Calculated properties

Mo(NMe2)4 adsorbed on bare Ru(0001), coverage 0.99 per nm², intact
functional: r2SCAN+rVV10
net Bader charge of the adsorbate: -0.12 e
work function shift upon adsorption: -2.05 eV

AlCl3 adsorbed on AlN(10-10) whose surface Al and N atoms each bind a single F and a single H, respectively, coverage 1.08 per nm², intact
functional: r2SCAN+rVV10
net Bader charge of the adsorbate: 0.06 e
VL shift upon adsorption: 0.70 eV

AlEt3 adsorbed on TiN(111), with a full layer of O in the places of the next N, and H on one O in three, coverage 1.08 per nm², intact
functional: r2SCAN+rVV10
remark: an idealized termination
net Bader charge of the adsorbate: 0.11 e
work function shift upon adsorption: 0.99 eV

H2O* on Si-terminated CoSi2(111) precovered by SiCl* at 5.4 nm⁻², 1.12 nm² cell
functional: rev-vdW-DF2
net Bader charge of the adsorbate: -0.06 e
adsorbate-induced work function change: -0.26 eV
harmonic ν_max of the adsorbate: 3433 cm^-1

Cl-precovered (10.3 atoms/nm²), Si-terminated C54-TiSi2(111) with adsorbed SiH3, 1.36 nm² cell
functional: rev-vdW-DF2
remark: the surface itself rearranges; the layer rearranges into a lower form than its reference; the layer has a lower arrangement that the search missed; may include a further rebuilding of the surface
net Bader charge of the adsorbate: 0.21 e
adsorbate-induced work function change: -0.16 eV
harmonic ν_max of the adsorbate: 2192 cm^-1

CHNH2 surface species on an MoSi2(112) slab (tetragonal, Si-terminated)
functional: rev-vdW-DF2
remark: the surface itself rearranges
net Bader charge of the adsorbate: -1.01 e
work function shift on adsorption at 1 adsorbate per 1.24 nm²: -0.47 eV
harmonic ν_max of the adsorbate: 3458 cm^-1

Cp adsorbed on W(110)
functional: rev-vdW-DF2
net Bader charge of the adsorbate: -1.03 e
work function shift on adsorption at 1 adsorbate per 1.14 nm²: -0.74 eV
harmonic ν_max of the adsorbate: 3118 cm^-1

HfI4(ads) on clean Ir(111), coverage 0.98 per nm², intact
functional: r2SCAN+rVV10
remark: partly dissociated, with a bond stretched by over 18%; at best metastable, as a reacted form is lower in r2SCAN+rVV10
net Bader charge of the adsorbate: 0.67 e
work function shift upon adsorption: -1.16 eV

iPrOH adsorbed on Si(110), with one H on each top Si atom, coverage 0.80 per nm², intact
functional: r2SCAN+rVV10
net Bader charge of the adsorbate: -0.01 e
VL shift upon adsorption: -0.09 eV

Al(CH3CH(CH2)CH3)3 adsorbed on Al/Ni-terminated NiAl(110) precovered with 1.8 (Cp) per nm², 1.64 nm² cell
functional: rev-vdW-DF2
remark: an adsorbed state may be short-lived
net Bader charge of the adsorbate: -0.14 e
adsorbate-induced work function change: 0.10 eV
harmonic ν_max of the adsorbate: 3002 cm^-1

H2O(ads) on clean Mo(110), coverage 0.89 per nm², intact
functional: r2SCAN+rVV10
remark: at best metastable, as a reacted form is lower in r2SCAN+rVV10
net Bader charge of the adsorbate: -0.01 e
work function shift upon adsorption: -0.51 eV

aniline adsorbed on bare Si0.5Ge0.5(100), with buckled dimers (p(2×2)), coverage 0.82 per nm², intact
functional: r2SCAN+rVV10
remark: one random arrangement of the alloy
net Bader charge of the adsorbate: -0.02 e
VL shift upon adsorption: -0.95 eV

EtSH adsorbed on amorphous Al2O3 with 7.2 OH per nm², coverage 0.90 per nm², intact
functional: r2SCAN+rVV10
remark: one small patch, and a learned potential made the glass; the surface is metastable, as it has a lower form
net Bader charge of the adsorbate: 0.02 e
VL shift upon adsorption: -0.57 eV

RhOCp adsorbed on Rh(111)
functional: rev-vdW-DF2
net Bader charge of the adsorbate: -0.29 e
work function shift on adsorption at 1 adsorbate per 1.01 nm²: -1.11 eV
harmonic ν_max of the adsorbate: 3156 cm^-1

CF2 over fluorinated c-In2O3(111) (bixbyite, 3.4 F_br per nm²), coverage 0.56 per nm², intact
functional: r2SCAN+rVV10
remark: electrons probably enter the slab's conduction band, so it's sensitive to the cell and method; at best metastable, as a reacted form is lower in r2SCAN+rVV10; a bond of the surface opens
net Bader charge of the adsorbate: 1.01 e
VL shift upon adsorption: -0.17 eV

AlMe2Cl adsorbed on hydroxylated monoclinic HfO2(-111), with 2.3 terminal OH, 2.3 bridging OH and 2.3 H2O per nm², coverage 0.76 per nm², intact
functional: r2SCAN+rVV10
remark: a bond of the surface opens
net Bader charge of the adsorbate: 0.06 e
VL shift upon adsorption: 0.17 eV